Calculations on Cu on a lattice site (CuC) in diamond (carbon) with DD-RSH-CAM yield a luminescence band width at 300 K for capture of an electron by the defect with charge 0 of 0.33 eV.